Calculated properties

## diamond cubic silicon in Fd-3m, (Au(Si) + Va(Si)) complex, charge -1, atom: Au with 6 Si at 2.65 to 2.66 Å, part of the defect
r2SCAN ΔSCF results
remark: such values missed their lab check, which had only other elements; the reference defect: the ground state's spin is unsure; one k-point can split like atoms by about 0.3 eV; the frozen core may make Au's shifts too large
initial-state contribution to the Au 4f core-level shift relative to substitutional Au on the Si site in charge state -1: 0.63 eV

## Mg at the Σ11 (332)[1-10] symmetric tilt grain boundary in bcc Mo, one solute atom per 0.93 nm²
PBEsol results
remark: only its sign in r2SCAN was checked against measurements
change in ideal work of separation per segregant atom, Rice-Wang thermodynamic model, segregant at its most favourable site on either fracture surface (negative if embrittling): -1.70 eV

## alpha-Al2O3 in R-3c, vacancy of Al next to interstitial H, charge -2, C1 symmetry, atom: the defect's H, with 1 O as neighbours
r2SCAN results
highest local vibrational mode (LVM) frequency with only this atom allowed to move: 3281 cm-1
ν̃_E (intermediate-stiffness axis, all other atoms fixed): 1020 cm-1
ν̃_E (softest axis, all other atoms fixed): 849 cm-1

## bare W(110), C atom (in C3H9Si; bonded to 3 H and Si) of reacted SiHMe3 (split into C3H9Si (on W) and H (on W)), coverage 0.88 per nm²
RPBE ΔSCF on r2SCAN+rVV10 geometries results
remark: its lab check passed, but had no case like this; other products may be lower
C 1s binding energy (referenced to the Fermi level, calibrated to one measured line): 283.84 eV

## zincblende AlN with 58.3% Sc cation substitution, fully relaxed, single Sc28Al20N48 SQS
r2SCAN results
remark: not checked against measurements
energy relative to the rock salt phase: 195.3 meV per formula unit

## a-InZnO (In:Zn = 1:2), H atom (of a hydroxyl; nearest O at 0.979 and 1.86 Å; its O has Zn at 2.04 Å (which has 4 O), In at 2.17 Å (6 O), In at 2.24 Å (5 O)) at interstitial H (charge +1; as a hydroxyl; nearest metals Zn at 2.5 Å, In at 2.5 Å, In at 2.7 Å, In at 2.7 Å and In at 2.8 Å)
r2SCAN results
remark: such values missed their lab check, which had only other elements; a learned potential made the glass
²H quadrupole coupling constant C_Q: 0.245 MHz
quadrupolar asymmetry: 0.02

## WOCl4 on clean Cu(111), intact molecule, surface coverage 1.14 nm^-2
rev-vdW-DF2 results
remark: the same calculation in r2SCAN+rVV10 missed its lab check; partly dissociated, with a bond stretched by over 18%
adsorption energy, negative when adsorption is favourable: -1.60 eV

## Al0.25Ga0.75N capped with Si3N4 on its polar surfaces, N atom (bonded to 3 Si at 1.74 to 1.82 Å; 1.8 Å from the defect's centre; 1.8 Å into the amorphous Si3N4 from the interface at the N face (000-1) of Al0.25Ga0.75N) at a Si dangling bond (backed by three N) (charge 0; spin moment 1 μB; 1.0 Å into the amorphous Si3N4 from the interface at the N face (000-1) of Al0.25Ga0.75N) in a stack
HSE06 ΔSCF results
remark: atoms' shifts narrowly missed their lab check; one small model of the interface; the mean of any spin-split line; includes this model's interface dipole
ΔBE(N 1s) vs. the interior average of defect-free Al0.25Ga0.75N: 0.42 eV

## hexagonal La2O3 in P-3m1, vanadium (V, which isn't a vacancy) on La's site
DD-RSH-CAM results
distance between V and its nearest neighbor O in the +2 charge state: 1.68 angstrom
displacement of V from the lattice site in charge state +2: 0.81 angstrom
distance between V and its nearest neighbor O in the +1 charge state: 1.73 angstrom
displacement of V from the lattice site in charge state +1: 0.76 angstrom
distance between V and its nearest neighbor O in the 0 charge state: 1.89 angstrom
displacement of V from the lattice site in charge state 0: 0.71 angstrom

## underdense amorphous InGaZnO4 of density 5.24 g/cm³, O atom (of a hydroxyl; neighbours Zn at 2.03 Å (which has 4 O), Zn at 2.11 Å (4 O), Zn at 2.12 Å (4 O); H at 0.971 Å; 0.97 Å from the defect) at interstitial H (charge +1; as a hydroxyl; nearest metals Zn at 2.5 Å, Zn at 2.6 Å, Zn at 2.6 Å, In at 2.7 Å and In at 3.2 Å)
r2SCAN with a full core hole results
remark: such values missed their lab check; a learned potential made the glass; includes a lasting rearrangement of the glass
O K-edge absorption onset shift relative to the same atom without the defect: 1.75 eV
change in oxygen K-edge X-ray absorption centroid energy from that of the same atom without the defect: 0.79 eV

## O vacancy with added N near the interface of orthorhombic Hf0.5Zr0.5O2(100) on amorphous SiO2, 0.7 Å from interface 1, on the orthorhombic Hf0.5Zr0.5O2 side
r2SCAN results
remark: one site in one model; a metastable level in HSE06; the same calculation in HSE06 missed its lab check
defect charge transition energy (0/-1) above the valence band edge of orthorhombic Hf0.5Zr0.5O2: 2.08 eV

## α-gallium(III) oxide in R-3c, point defect In(Ga), charge state q = 0
PBEsol results
radial distance R of the 3 nearest O atoms from In: 2.06 angstrom
In–O stretching force constant for the 3 nearest O neighbors: 10.2 eV/Å²
4th to 6th shortest In–O interatomic distance: 2.21 angstrom
radial spring constant between indium and the 4th to 6th closest oxygen atoms: 4.1 eV/Å²

## polar Pca2₁ phase of Hf0.5Zr0.5O2 with 3.12 cat.% La and F on 1.56% of anion sites, fully relaxed, single Zr16Hf15LaO63F SQS
LDA results
remark: not checked against measurements
Hill-averaged bulk modulus: 226 GPa
Hill-averaged shear modulus: 110 GPa

## interstitial F in amorphous In-Ga-Zn-O with an In:Ga:Zn atomic ratio of 1:1:2, site occupied as fluoride at defect charge -1, F lying 2.10 Å from one Zn and 2.20 and 2.44 Å from two In cations, electron chemical potential at the CBM, ½F2 reference state
HISS results
remark: a learned potential made the glass; not checked against measurements; one site in one model
ΔEf (charge -1): -4.01 eV

## cubic Au (gold) in Fm-3m, stretched along [111], otherwise unconstrained
r2SCAN results
remark: past the first instability in r2SCAN
stored elastic energy at 7.5% elongation: 20.6 meV/atom
stored elastic energy at 10% elongation: 35.3 meV/atom
stored elastic energy at 12.5% elongation: 52.2 meV/atom
stored elastic energy at 15% elongation: 70.6 meV/atom
stored elastic energy at 16.7% elongation: 83.7 meV/atom
stored elastic energy at 17.5% elongation: 89.6 meV/atom

## amorphous HfO2 on amorphous SiO2, O atom (bonded to 3 Hf at 1.99 to 2.07 Å; 3.7 Å from the defect's centre; 3.3 Å into the amorphous HfO2 from the interface) at an O vacancy (charge 0; 5.5 Å into the amorphous HfO2 from the interface) in a stack
r2SCAN ΔSCF on HSE06 geometries results
remark: atoms' shifts narrowly missed their lab check; one small model of the interface
ΔEB(O 1s) relative to the same atom in the defect-free system: -0.04 eV

## Si2H6 adsorbed on amorphous Si3N4 with 4.3 NH2 and 4.3 NH per nm², coverage 0.86 per nm², intact
r2SCAN+rVV10 results
remark: one small patch, and a learned potential made the glass; the surface is metastable, as it has a lower form
shortest nonbonded distance from Si of the adsorbed species to N of the substrate surface: 3.07 angstrom
largest Si-H bond length change, adsorbed minus free molecule: 0.017 angstrom
maximum adsorption-induced Si–Si bond length change: -0.002 angstrom

## α-quartz silicon dioxide in P3_221, (Ge(Si) + H(i)) complex, charge 0, spin 1/2, about C1 symmetry, nucleus: Ge with 3 O at 1.74 to 1.80 Å, part of the defect and with the most spin
HSE06 results
remark: this charge is never the stable one; the isotropic part lacks core polarization
⁷³Ge hyperfine principal value A1 (ordered by increasing magnitude): -706 MHz
principal HFCC A(⁷³Ge), intermediate in magnitude: -706 MHz
⁷³Ge principal hyperfine coupling constant (largest in magnitude): -771 MHz

## gas-phase InH3(NH3) fragmentation yielding InH3 and NH3
CCSD(T)//ωB97X-D3(BJ) results
remark: not checked against measurements
BDE at 0 K: 0.73 eV

## beta-MgPd3, cell and coordinates from the r²SCAN meta-GGA
HSE06 results
average Fermi velocity: 7.93 ×10⁵ m/s

## the aqueous cleavage of the Si-O bond of Si(OH)2-O in the ring Si(OH)2O(Si(OH)2O)3 (a cluster model of SiO2) by HF, 3 further explicit waters, etchant at 1 mol/L, associative path
r2SCAN-D4/SMD//B3LYP-D4 results
remark: this method missed its lab check
ΔG of the product complex vs. separated reactants (25 °C): -13.8 kJ/mol

## chlorine-terminated Ge(001)-2×1 surface, reaction GeH4(g) + Cl* → H* + GeH3Cl(g) (exchange with a surface group; the two bonds swap partners) at a surface Ge atom, periodic surface cell, 2.56 nm²
rev-vdW-DF2//r2SCAN+rVV10 results
remark: not checked against measurements
pre-reaction adsorption energy, negative when bound: -0.11 eV
energy of reaction between isolated reactants and isolated products: 0.06 eV
reaction energy from separated reactants to adsorbed products, before desorption: -0.11 eV
desorption energy of the volatile product: 0.17 eV

## the reaction C2H5* → C2H4* + H* on Ni-terminated δ-Ni2Si(100) (axes b < a < c)
rev-vdW-DF2 results
dTS(C-H), breaking bond: 1.46 angstrom
absolute value of the transition-state imaginary frequency, frozen slab: 726 cm-1
q_Bader(ads) at the TS: -0.10 e
ZPE correction to the forward barrier: -0.12 eV

## amorphous HfO2 with 6.7 OH per nm², reaction O-H* + HfCp(NMe2)3 → O-Hf(C5H5)(NMe2)2* + HNMe2 (HfCp(NMe2)3 = (cyclopentadienyl)tris(dimethylamido)hafnium) at a full inhibitor layer of methanethiol (bound by MeSH + OH* → CH3S* + H2O; 3.3 per nm²), 1.19 nm² cell
HSE06-D3(BJ)//r2SCAN+rVV10 results
remark: not checked against measurements; one patch of a glass that a learned potential made
ΔE, separated reactants → separated products: -0.75 eV